We ran SG4 on Ba6SiGeO2 (I-42m) and found that its volume per atom is 29.6 Å^3/atom.

We ran HISS on a (10-10)-oriented surface of TiNiSi (P-62m) (t_film = 20.9 Å) and found that its calculated band gap is 0.00 eV.

We ran r2SCAN on ordered Ta0.5Nb0.5Au (Cmm2) and found that its volume per atom is 17.7 Å^3/atom.

We ran MACE-MPA-0 (machine-learned potential) on celestite (SrSO4) and found that its formation energy is -2.40 eV/atom. Experimentally, it has a formation enthalpy of -345.3 kcal/mol (celestite, 298 K).

When a (11-20)-oriented surface of Y3C (R-3m) (t_film = 5.3 Å) is calculated with r2SCAN+SOC, the E_surf is 1.27 J m-2.

When a (010)-oriented surface of CuInGa3 (P2_1/m) (t_film = 7.8 Å) is calculated with r2SCAN, the E_surf is 0.69 J m-2.

We ran PET-OMat-S (machine-learned potential) on a neutral missing iron atom in Ti2FeCoSb2 (I-42d) (pure-element reservoirs, 24-atom supercell) and found that its E_form is 0.73 eV.

When a (100)-oriented surface of V3C (Pnma) (t_film = 8.2 Å) is calculated with HSE06, the work function φ is 3.60 eV.

We ran r2SCAN on phosphorus-site bismuth in CdSnPAs (P1) (1/10 substitution) and found that its lattice parameter a is 6.058 Å, its cell length b is 6.088 Å, its unit-cell parameter c is 7.321 Å, its ⟨d⟩ from the doped site to its 4 NNs is 2.847 Å and its relative variation of the volume per atom is 2.001 %.

We ran HSE06 on a slab model of the (100) surface of PdPb2 (thickness ≈ 14 Å, In substituted for the outermost Pb) and found that its work function φ is 3.99 eV.

We ran HSE06 on a slab model of the (101) surface of ZrRh5Al4 (ca. 9 Å thick, in the ordered crystal's own setting, outermost Al sites occupied by Ga) and found that its work function φ is 3.71 eV.

We ran r2SCAN on oxygen-site nitrogen in Ba2TiMoO6 (I4/mmm) (1/18 substitution) and found that its substitution energy is 2.92 eV.

We ran HSE06 on RuCo2Cu4Au2 (Immm) and found that its net magnetization is 0.69 μB per atom.

When an isolated sheet of MoTlOCl4 (C2) (layer count 2) is calculated with HSE12s, the calculated band gap is 2.02 eV.

When Be2Sn2PAs3 (C2) is calculated with LDA, the average electron effective mass is 0.30 m0.

We ran r2SCAN on NbMo2Al12 (Cm) and found that its ρ is 4.198 g/cm^3, its mean nearest-neighbour (NN) spacing is 2.638 Å, its lattice parameter a is 5.256 Å, its cell length b is 17.83 Å, its unit-cell parameter c is 5.207 Å and its β angle of the conventional unit cell is 99.39 degrees.